* CsBe2BO3F2 in #155, neutral interstitial cesium, 36-site supercell: DFT (PBEsol) net spin moment of the cell 1 μB, largest spin moment on one atom 0.250 μB
* (11-20) Si2CGe surface in #160, slab thickness = 6.8 Å: DFT (PBEsol) (remark: doubtful: it includes the strain energy of another functional's geometry) surface energy 0.75 J/m²
* rock-salt LaSe in Fm-3m, neutral La vacancy, 32-atom cell: r2SCAN meta-GGA mean outward shift of the defect site's first shell of neighbours -0.014 Å, largest shift of a host atom 0.014 Å
* ordered Ge0.875Si0.125 in #160: DFT (PBEsol) theoretical gap between filled and empty levels 0.179 eV
* (100) rutile-type ruthenium dioxide surface, slab thickness = 11.2 Å: DFT-LDA work function 5.95 eV; vs experimental value: RuO2 (P42/mnm): work function 4.9 eV
* ordered Mg0.75Zn0.25O in #65, (001) biaxial strain ε = -1% (a {110} plane of the underlying cubic structure): DFT (PBEsol) lattice constant a 5.911 Å, lattice constant b 8.366 Å, lattice constant c 3.009 Å
* RbLi2H3 in P-3m1, (11-20) surface, 10.0 Å film: DFT (PBE) (remark: doubtful: the cells may differ in a second way, such as a distortion that only some of them made, so their differences needn't come from the stated change) electron affinity 0.89 eV
* aluminum oxychloride in #59, two-dimensional crystal, layer count 1: HSE06@PBE ionization energy 8.89 eV